## cubic NiCu2Zn (space group No. 225)
PET-OMat-S (machine-learned potential) results
formation energy: -0.05 eV per atom

## tetragonal K2AgSbO4 (space group No. 82)
DFT-PBEsol results
formation energy: -1.23 eV per atom

## orthorhombic BAl3N3P (space group No. 38)
DFT-PBEsol results
formation energy: -0.95 eV per atom

## Ru2W3C2N3 (space group P-6m2)
DFT (LDA) results
formation energy: -0.05 eV per atom

## monoclinic Co3Pt6Cu2Ni (space group No. 12)
DFT-PBEsol results
formation energy: -0.06 eV per atom

## Cu2HgSiSe4 (space group I-42m)
r2SCAN+SOC results
remark: doubtful: it includes the strain energy of another functional's geometry
formation energy: -0.36 eV per atom

## rhombohedral Pb3HgSnS5 (space group No. 160)
hybrid DFT (HSE06) results
formation energy: -0.41 eV per atom

## LaYGa2Al2 (space group P-3m1)
MS2 results
remark: doubtful: it includes the strain energy of another functional's geometry
formation energy: -0.61 eV per atom

## Zr3TiS8 (space group R-3m)
SCAN results
remark: doubtful: it includes the strain energy of another functional's geometry
formation energy: -1.72 eV per atom

## hexagonal Cs3AgO (space group No. 194)
SevenNet-0+D3(BJ) (machine-learned potential) results
formation energy: -0.61 eV per atom

## InGa3Te10 (space group Cm)
r2SCAN+D3(BJ) results
formation energy: -0.28 eV per atom

## CdBi2Te2Se2 (space group C2)
hybrid DFT (HSE06) results
formation energy: -0.26 eV per atom

## tetragonal ordered In0.2Al0.8P (space group No. 119)
DFT (LDA) results
formation energy: -0.52 eV per atom

## trigonal ordered Sn0.125Ge0.25Si0.625 (space group No. 156)
hybrid DFT (HSE06) results
formation energy: 0.09 eV per atom

## CaNi4SiP2 (space group P4/mmm)
MS-B86bl results
formation energy: -0.62 eV per atom

## cubic Ca3InN (space group No. 221)
r2SCAN+D3(BJ) results
formation energy: -0.83 eV per atom

## tetragonal Ti2CuAl (space group No. 123)
SOGGA11 results
formation energy: -0.23 eV per atom

## tetragonal Sc2ZrGaO (space group No. 123)
r2SCAN+D3(BJ)-ATM results
formation energy: -1.56 eV per atom

## ZrIr2Zn (space group P4/mmm)
SevenNet-0 (machine-learned potential) results
formation energy: -0.59 eV per atom

## tetragonal Ti2Co (space group No. 140)
BEEF-vdW results
formation energy: -0.23 eV per atom

## rhombohedral ordered GaP0.2Sb0.8 (space group No. 160)
PET-OMAD-S (machine-learned potential) results
formation energy: -0.14 eV per atom

## In2SnSb (space group R3m)
MACE-MPA-0 (machine-learned potential) results
formation energy: 0.05 eV per atom

## hexagonal HfPdGa (space group No. 187)
r2SCAN+SOC results
formation energy: -0.70 eV per atom

## cubic KLiSO4 (space group No. 216)
MACE-MPA-0 (machine-learned potential) results
formation energy: -2.02 eV per atom